{"formula": "ordered Mg₀.₅Zn₀.₅Te", "sg": "#115", "case": "biaxial ε_∥ = +1%, (001) plane", "xc": "PBEsol", "volume per atom [Å^3/atom]": 30.9}
{"formula": "NbGa₃", "sg": "#139", "case": "ε_biax = +1.5% in the (001) plane, all other strains zero", "xc": "PBEsol", "remark": "doubtful", "basal-plane Drude plasma energy ħω_p [eV]": 2.174}
{"formula": "B₃PN₂", "sg": "#44", "xc": "PET-OMAD-S (machine-learned potential)", "longitudinal sound velocity v_l (polycrystalline) [km/s]": 12.87, "polycrystalline transverse sound velocity [km/s]": 8.033, "Θ_D (elastic) [K]": 1339}
{"formula": "TiNiSi", "sg": "F-43m", "xc": "PET-OMat-S (machine-learned potential)", "Voigt–Reuss–Hill shear modulus [GPa]": 90.14, "Young's modulus (Voigt–Reuss–Hill average) [GPa]": 222.3, "second-order elastic constant C11 [GPa]": 256.3, "second-order elastic constant C12 [GPa]": 80.24, "second-order elastic constant C44 [GPa]": 91.58, "Voigt-Reuss-Hill Poisson ratio ν_VRH": 0.233}
{"formula": "Nb3MoN4", "sg": "P-6m2", "xc": "r2SCAN", "B_0 [GPa]": 339}
{"formula": "Ta₂Si", "sg": "#164", "xc": "PBEsol", "density [g/cm³]": 12.58, "mean distance to the closest neighbouring atom [Å]": 2.550, "cell length a [Å]": 3.290, "unit cell dimension c [Å]": 5.492, "average distance from the Si site to its 6 nearest neighbors [Å]": 2.550, "lab value": "Ta2Si (I4/mcm): density 13.54 g/cm³ (X-ray)"}
{"formula": "wurtzite MgS", "sg": "P63mc", "xc": "HSE06", "computed direct gap E_g,dir [eV]": 4.555}
{"formula": "Cu₃Al₂GaO₆", "sg": "#12", "xc": "PBEsol", "volume per atom [Å^3/atom]": 10.3}
{"formula": "hcp Hf", "case": "biaxial ε_∥ = +1%, (0001) plane", "xc": "AM05", "DOS within ~0.2 eV of E_F [states/eV per atom]": 0.776, "mean Fermi velocity ⟨v_F⟩ [10⁵ m/s]": 4.049, "strain energy E_s [meV per atom]": 2.808, "⟨σ_∥⟩ (tension positive) [GPa]": 2.141}
{"formula": "TiAg2Al", "sg": "P4mm", "xc": "PET-OMAD-S (machine-learned potential)", "Voigt–Reuss–Hill shear modulus [GPa]": 43.31, "Young's modulus (Voigt–Reuss–Hill average) [GPa]": 115.1, "second-order elastic constant C11 [GPa]": 173.3, "second-order elastic constant C12 [GPa]": 63.31, "second-order elastic constant C13 [GPa]": 97.95, "second-order elastic constant C33 [GPa]": 142.5}
{"formula": "delta-TiN", "case": "under an applied pressure of 1.5 GPa", "xc": "PBE", "DOS within ~0.2 eV of E_F [states/eV per atom]": 0.424, "mean Fermi velocity ⟨v_F⟩ [10⁵ m/s]": 7.024}
{"formula": "CdTl2Te4", "sg": "I-4", "xc": "PET-OMAD-S (machine-learned potential)", "second-order elastic constant C44 [GPa]": 18.78, "Voigt-Reuss-Hill Poisson ratio ν_VRH": 0.268, "longitudinal sound velocity v_l (polycrystalline) [km/s]": 2.480, "polycrystalline transverse sound velocity [km/s]": 1.397, "Θ_D (elastic) [K]": 141.4}